{"compound": "Nb2WMoC4", "space_group": "P3m1, trigonal", "method": "PBEsol", "ρ(300 K) [micro-ohm cm]": 27.8}
{"compound": "Sr2NiZnN", "space_group": "P4/mmm, tetragonal", "method": "PBEsol", "ρ(300 K) [micro-ohm cm]": 17.0}
{"compound": "CuZrGe", "space_group": "I4/mmm, tetragonal", "system": "with the lattice vectors of CuTiGe", "method": "PBEsol", "ρ(300 K) [micro-ohm cm]": 9.5}
{"compound": "Ti4TaMo3Al2", "space_group": "P4mm, tetragonal", "method": "r2SCAN", "ρ(300 K) [micro-ohm cm]": 42.3}
{"compound": "Y3Ru2In", "space_group": "P4/mmm", "method": "PBEsol", "ρ(300 K) [micro-ohm cm]": 12.0}
{"compound": "TiAl5", "space_group": "Amm2", "method": "PBEsol", "ρ(300 K) [micro-ohm cm]": 16.9}
{"compound": "TaTiW", "space_group": "Imma, orthorhombic", "method": "PBEsol", "ρ(300 K) [micro-ohm cm]": 39.0}
{"compound": "epsilon-tungsten hemicarbide", "method": "PBEsol", "ρ(300 K) [micro-ohm cm]": 38.7, "lab value": "W2C (phase not stated): resistivity = 76 μΩ cm"}
{"compound": "CaScTeSe", "space_group": "R3m, rhombohedral", "method": "PBEsol", "ρ(300 K) [micro-ohm cm]": 39.0}
{"compound": "Ca2PdAu", "space_group": "Amm2, orthorhombic", "method": "PBEsol", "ρ(300 K) [micro-ohm cm]": 9.8}
{"compound": "LiPdGa2", "space_group": "Fm-3m, cubic", "method": "r2SCAN", "remark": "doubtful: two programs disagree under PBEsol", "ρ(300 K) [micro-ohm cm]": 10.7}
{"compound": "Zr2WSi6", "space_group": "C222, orthorhombic", "method": "PBEsol", "ρ(300 K) [micro-ohm cm]": 19.2}
{"compound": "TiRh2Zn", "space_group": "Fm-3m, cubic", "method": "PBEsol", "ρ(300 K) [micro-ohm cm]": 13.2}
{"compound": "NbMoN2", "space_group": "Pmc21", "method": "r2SCAN", "ρ(300 K) [micro-ohm cm]": 27.8}
{"compound": "HfPd2Si", "space_group": "P63/mmc, hexagonal", "system": "with the lattice vectors of HfPd2Al", "method": "PBEsol", "ρ(300 K) [micro-ohm cm]": 42.5}
{"compound": "MgScPdNi", "space_group": "F-43m, cubic", "method": "PBEsol", "ρ(300 K) [micro-ohm cm]": 10.3}
{"compound": "ScAg5Si", "space_group": "P4/mmm, tetragonal", "system": "with the lattice vectors of ScPt5Si", "method": "PBEsol", "ρ(300 K) [micro-ohm cm]": 11.9}
{"compound": "CaCuAl", "space_group": "P4/nmm, tetragonal", "system": "with the lattice vectors of CaPtAl", "method": "r2SCAN", "ρ(300 K) [micro-ohm cm]": 13.0}
{"compound": "NiCo2Ge2", "space_group": "P3m1", "method": "PBEsol", "ρ(300 K) [micro-ohm cm]": 17.1}
{"compound": "MnP-type NiSi", "space_group": "Pnma", "system": "+2.25% uniaxial strain along [010], other dimensions held", "method": "PBEsol", "ρ(300 K) [micro-ohm cm]": 8.8, "lab value": "NiSi (Pnma): resistivity = 20.3 μΩ cm (bulk material, depends strongly on preparation)"}
{"compound": "Y2HfNiCu2Al3", "space_group": "Amm2", "method": "PBEsol", "ρ(300 K) [micro-ohm cm]": 58.7}
{"compound": "CaLaNi2As2", "space_group": "P-3m1", "method": "PBEsol", "ρ(300 K) [micro-ohm cm]": 19.9}
{"compound": "Sc2HfSnC", "space_group": "P4/mmm", "method": "PBEsol", "ρ(300 K) [micro-ohm cm]": 29.9}
{"compound": "Hf2TiZrN4", "space_group": "P2/m, monoclinic", "system": "with the lattice vectors of Hf2TiNbN4", "method": "r2SCAN", "ρ(300 K) [micro-ohm cm]": 18.6}